Computed values

Compound; Theory; Calculated energy band gap [eV]; measured
post-perovskite calcium stannate; DD-r2SCANH with spin-orbit coupling; 5.54; CaSnO3 (perovskite, Pnma): optical gap 4.44 eV